Simulation summary

When CHCHCHCH adsorbed on Mo(110) is calculated with optB88-vdW//rev-vdW-DF2 (remark: the same calculation in rev-vdW-DF2 missed its lab check), the formation energy ΔEf with respect to gaseous CH₄ and H₂ is 2.37 eV. When gaseous InMe(OMe)⁻ (anion of: methoxo(methyl)indium) is calculated with ωB97M-V//ωB97X-D3(BJ), the multiplicity of the most stable spin state is 1. When AlCl3 adsorbed on α-quartz SiO2(10-10) with 7.6 vicinal silanols per nm² (molecular adsorption, coverage 0.76 nm⁻²) is calculated with RPA@PBEsol//r2SCAN+rVV10 (remark: not checked against measurements; counts from the monomer, though the vapour can be largely dimers), the adsorption energy, defined as E(adsorbate/surface) − E(surface) − E(free adsorbate) is -1.55 eV. When the gas-phase dissociation SbCl2(SMe) → SbCl2 + SMe is calculated with PBE0-D3(BJ)//ωB97X-D3(BJ) (remark: not checked against measurements), the 0 K bond dissociation energy is 2.52 eV. When monoclinic (P21/c) HfO2 with Se on 6.25% of the anion sites (no external stress, supercell composition Hf₃₂O₆₀Se₄) is calculated with r2SCAN+rVV10 (remark: not checked against measurements), the ΔE relative to the polar Pca2_1 phase is -50.8 meV per formula unit. When the etch step (*Si)Si(OH)3 + H2O(g) → *SiH + Si(OH)4(g) (H2O breaking the last Si-Si back bond; once the site has reacted with 2 H2O) on Si₀.₅Ge₀.₅(100)-2×1 with one H saturating the dangling bond of each dimer atom (starting coordination of the Si site: 3 O at 1.63, 1.64, 1.65 Å + 1 Si at 2.36 Å, scissile bond 2.36 Å, A_cell = 1.22 nm²) is calculated with HSE06-D3(BJ)//r2SCAN+rVV10 with a ωB97M-V cluster correction (remark: not checked against measurements; may include the relief of strain in an etched pit; one random arrangement of the alloy), the ΔE (separated reactants → separated products) is -1.14 eV, the adsorbed product complex energy with respect to the isolated reactants is -1.63 eV and the energy required to desorb the volatile reaction product is 0.49 eV. We ran LAK on r2SCAN geometries on an O atom (bonded to 2 Ga and 2 Zn; to 2 Ga and 1 Zn without the defect; 2.77 Å from the defect) at interstitial H (charge -1; as a hydroxyl; nearest metals Ga at 2.4 Å, Zn at 2.4 Å, Ga at 2.7 Å, Ga at 2.8 Å and Ga at 2.8 Å) in amorphous oxide of Ga and Zn in the atomic ratio 1:1 (remark: such values missed their lab check; a learned potential made the glass; metals trap two of the electrons, and in HSE06 such forms are almost never as stable as charge +1; includes a lasting rearrangement of the glass) and found that its oxygen-17 quadrupolar coupling C_Q is 2.60 MHz. When a free-standing (01-11) film of 6 cation layers cut from hexagonal (P-3m1) La2O3 (indexed on a 3.9 × 3.9 × 6.1 Å cell, 2×1 cell, with 5 HF taken up on each face per 55 Å² cell) is calculated with r2SCAN+rVV10 (remark: not checked against measurements), the surface energy γ (mean of both faces, relative to the crystal and free HF at 0 K) is -2.05 J/m², the energy relative to the bulk hexagonal (P-3m1) phase and free HF at 0 K is -583.1 meV per cation and the ΔE per adsorbed HF with respect to the clean film (negative when adsorption is favored) is -2.036 eV. When an interstitial N2 molecule in amorphous InGaZnO4 of low density (4.75 g/cm³) (Fermi level at the conduction band minimum, against N2 gas) is calculated with DD-PBE0 (remark: a learned potential made the glass; not checked against measurements; without dispersion), the formation energy SD over void-adjacent sites (net charge 0) is 0.05 eV. We ran r2SCAN ΔSCF on r2SCAN+rVV10 geometries on a C atom (in C4H9S; bonded to 2 H and 2 C; one of 2 alike) of reacted BuSH (split into C4H9S (on W) and H (on W)) on adsorbate-free W (110) facet (adsorbed at a surface density of 0.88 × 10¹⁴ per cm²) (remark: its lab check passed, but had no case like this; other products may be lower) and found that its C 1s binding energy (referenced to the Fermi level, calibrated to one measured line) is 284.81 eV. We ran RPBE//rev-vdW-DF2 on the reaction Ru(acac)3* + O* → Ru(CH3C(O)CHC(CH2)O)(acac)2* + OH* on Ru(0001) precovered with 5.0 O per nm² (1.59 nm² cell, acac: acetylacetonate) (remark: the clean surface's cell may differ in width) and found that its ΔETS relative to the clean surface (gas-phase reference for both) is 1.40 eV. When Sc incorporated on the In sublattice (Sc_In) in zinc-blende indium phosphide [F4̄3m] (chemical potentials referenced to the elemental phases) is calculated with r2SCAN+rVV10 with HSE06 band edges (remark: not checked against measurements), the formation energy with the Fermi level at midgap is -1.38 eV and the most stable charge state with the Fermi level at midgap is 0.00 e. We ran ωB97M-V//r2SCAN+rVV10 on the etch step (*Si)SiCl3 + HF(g) + H2O(g) → *SiH + H2O(g) + SiCl3F(g) (HF breaking the last Si-Si back bond, with H2O as the proton's relay) on Si(111), with one H on each top Si atom (1.15 nm² cell) (remark: not checked against measurements) and found that its total adsorption energy of both molecules before reaction, negative if bound is -0.73 eV, its ΔE_rxn (separated reactants → separated products) is -0.96 eV, its final-state energy before desorption, relative to the separated reactants is -1.40 eV and its desorption energy of the two gaseous products together is 0.45 eV. We ran r2SCAN on substitutional N on the O site in amorphous In-Zn-O (In:Zn = 1:2) (charge 0, with N bonded to In at 2.14 Å, In at 2.15 Å, In at 2.26 Å, In at 2.28 Å) (remark: a learned potential made the glass) and found that its net Bader charge of that nitrogen atom is -1.29 e. We ran r2SCAN-D4//ωB97X-D3(BJ) on gaseous Ru(CO) (name: carbonylruthenium) (remark: the singlet is spin-contaminated, so the true gap is probably about twice this) and found that its singlet–triplet electronic energy gap (ES − ET) is 0.36 eV. We ran r2SCAN on alpha-titanium aluminum carbide 312 (remark: not checked against measurements) and found that its combined area of the spin-up and spin-down Fermi surfaces is 15.2 Å⁻², its ⟨vF⟩ is 4.49 ×10⁵ m/s and its density of states at the Fermi level is 0.293 states/(eV atom). We ran r2SCAN+rVV10 on a parallel-plate capacitor of wurtzite-type Al₀.₆₇Sc₀.₃₃N(0001) with both Pt(111) plates grounded (8 cation planes thick, ordered alloy with zigzag chains of the rarer cation, fcc Pt strained to fit the film, abrupt single-domain model, with 1/3 N removed for each outermost cation at its top interface, polarized toward the top interface, at the interface that the polarization points toward) (remark: not checked against measurements) and found that its density of atomic contacts across the interface between film-side Al and electrode-side Pt is 21.7 per nm², its min. contact length (film Al to electrode Pt) is 2.41 angstrom, its average Al–Pt contact length (Al in the film, Pt in the electrode) is 2.58 angstrom, its density of atomic contacts across the interface between film-side Sc and electrode-side Pt is 14.5 per nm², its min. contact length (film Sc to electrode Pt) is 2.60 angstrom and its average Sc–Pt contact length (Sc in the film, Pt in the electrode) is 2.83 angstrom. When cubic Laves phase SrPd₂ [Fd3̄m] (r2SCAN-relaxed structure) is calculated with r2SCAN + spin-orbit coupling + Boltzmann transport with a constant relaxation time (remark: the same calculation in r2SCAN missed its lab check on Hall coefficients for a constant mean free path; the mean Hall coefficient's sign depends on the scattering that is assumed), the 295 K ordinary Hall coeff. (low field, − for electrons, + for holes) is 0.359 ×10⁻¹⁰ m³/C. When initially bare amorphous Al2O3, after adsorbing 14.4 HF per nm² (1.11 nm² cell) is calculated with r2SCAN+rVV10 (remark: a rebuilt layer, which a real surface needn't reach; one patch of a glass that a learned potential made; the slab may be too thin), the average Bader charge on added F atoms coordinated to 1 Al is -0.87 e and the mean F-Al bond distance for added F coordinated to 1 Al is 1.687 angstrom. When C2 Ni1 Sc1 [P4/nmm] (r2SCAN-relaxed structure) is calculated with PBEsol + Boltzmann transport with a constant relaxation time (remark: the same calculation in r2SCAN missed its lab check on Hall coefficients for a constant mean free path; the mean Hall coefficient's sign depends on the scattering that is assumed), the ordinary Hall coefficient R0 at 295 K in a weak field parallel to a (negative for electron-like carriers) is 0.577 ×10⁻¹⁰ m³/C, the ordinary Hall resistivity per unit field ρH/B at 295 K for weak B along c (negative for electron-like conduction) is 0.829 ×10⁻¹⁰ m³/C and the orientation-averaged normal Hall coefficient at 295 K (low field, negative for n-type conduction) is 0.661 ×10⁻¹⁰ m³/C. When the reaction Ti(C6H6)2(g) + 9/2 [AlH(CH3)2]2(g) → Al3Ti(s) + 6 Al(CH3)3(g) + 2 C6H6(g) + 9/2 H2(g) is calculated with rev-vdW-DF2 (remark: this method missed its lab check, putting depositions too far uphill), the electronic energy change of the reaction, ΔE is 1.41 eV, the Gibbs free energy change at 200 °C for gaseous reactants and products each at 1 bar is -3.52 eV, the Gibbs free energy change at 300 °C for gaseous reactants and products each at 1 bar is -4.48 eV and the Gibbs free energy change at 400 °C for gaseous reactants and products each at 1 bar is -5.43 eV. We ran RPBE//rev-vdW-DF2 on the reaction Al(N(CH3)2)2(iPr-amd)* → Al(N(CH3)2)2* + iPr-amd* on Al/Ni-terminated NiAl(110) (iPr-amd: N,N'-diisopropylacetamidinate) (remark: this method puts whole depositions too far uphill) and found that its ΔE of reaction with adsorbates at infinite separation is 0.06 eV. We ran LAK ΔSCF on r2SCAN geometries on an In atom (neighbours O at 2.06, 2.25, 2.26, 2.27 and 2.29 Å; H at 1.83 Å; nearest metal Zn at 3.12 Å; 1.83 Å from the defect) at interstitial H (charge -1; as H on metal; nearest metals In at 1.8 Å, In at 2.0 Å, In at 2.9 Å, In at 3.0 Å and Ga at 3.0 Å) in amorphous In-Ga-Zn oxide (In:Ga:Zn = 4:1:1) (remark: not checked against measurements; a learned potential made the glass; usually not the lowest form at this charge; without the cell's charged background, about 0.2 eV higher per unit of positive charge) and found that its indium 3d core-level binding energy minus its mean value in the film without defects is -0.33 eV. We ran PBE0-D3(BJ)//ωB97X-D3(BJ) on the gas-phase dissociation HfCl2(NEt2) → HfCl(NEt2) + Cl (remark: not checked against measurements; the spin-orbit correction may lower a closed shell slightly too much) and found that its 0 K bond dissociation energy is 5.27 eV. When an isolated S⁰–Tc⁰ atom pair (head-on impact, CM-frame energies, lowest electronic state obtained) is calculated with scalar-relativistic PBE0 (remark: not checked against measurements), the internuclear separation at closest approach for E = 1000 eV is 0.541 angstrom and the internuclear separation at closest approach for E = 3000 eV is 0.3694 angstrom. When Fe-doped monoclinic Hf₀.₅Zr₀.₅O₂ (P21/c) with Fe on 18.8% of cation sites and charge-compensating vacancies on 4.69% of O sites (unstressed, disorder represented by a single Hf₁₃Zr₁₃Fe₆O₆₁ quasirandom cell) is calculated with r2SCAN+rVV10 (remark: not checked against measurements; an electronic state is unsure), the mean electronic dielectric constant is 4.94. We ran r2SCAN-D4//PBE0-D3(BJ) on the gas-phase reaction TaI3 → TaI2 + I (remark: not checked against measurements; a ground state's spin is unsure) and found that its reaction enthalpy ΔrH at T = 298 K is 321.3 kJ/mol. When an isolated pair of neutral K and Sb atoms (lowest electronic state found) is calculated with scalar-relativistic r2SCAN, the energy of the second-lowest electron configuration found relative to the lowest at r = 0.25 Å is 0.91 eV, the energy of the second-lowest electron configuration found relative to the lowest at r = 0.3 Å is 0.61 eV, the energy of the second-lowest electron configuration found relative to the lowest at r = 0.35 Å is 0.43 eV, the energy of the second-lowest electron configuration found relative to the lowest at r = 0.4 Å is 0.64 eV, the energy of the second-lowest electron configuration found relative to the lowest at r = 0.6 Å is 0.33 eV and the energy of the second-lowest electron configuration found relative to the lowest at r = 0.8 Å is 0.90 eV. When the reaction SiCl3CH3* → CH3* + SiCl3* on Si-terminated ZrSi2(021) (axes c < a < b) is calculated with rev-vdW-DF2 (remark: this method missed its lab check), the reaction barrier measured from the adsorbed reactant is 1.63 eV and the transition-state energy relative to the gas-phase reactant is 1.23 eV. We ran r2SCAN ΔSCF on r2SCAN+rVV10 geometries on bare β-Si3N4(0001) (remark: its lab check passed, but had no case like this; the surface is metastable, as it has a lower form) and found that its Si 2p3/2 core-level binding energy of an interior atom about 3 Å below the surface (relative to vacuum, calibrated against one experimental peak) is 106.81 eV and its N 1s core-level binding energy of an interior atom about 3 Å below the surface (relative to vacuum, calibrated against one experimental peak) is 402.64 eV. We ran rev-vdW-DF2//r2SCAN+rVV10 on the reaction [C4H9S]* + ZrCl4 → Cl* + [C4H9S]ZrCl3 at a full inhibitor layer of butanethiol (bound by BuSH → C4H9S* + ½ H2; 5.6 per nm²) on bare (100) face of TiN (1.78 nm² surface unit cell) (remark: not checked against measurements; other bonds change too; the reference layer relaxed to a lower form) and found that its ΔE_rxn (separated reactants → separated products) is 1.80 eV. When As incorporated on the O sublattice (As_O) in periclase (magnesium oxide) is calculated with DD-RSH-CAM, the nearest-neighbour As–Mg distance, charge state 0 is 2.34 angstrom, the As dopant offset from the lattice site at q = 0 is 0.00 angstrom, the nearest-neighbour As–Mg distance, charge state -1 is 2.30 angstrom and the As dopant offset from the lattice site at q = -1 is 0.00 angstrom.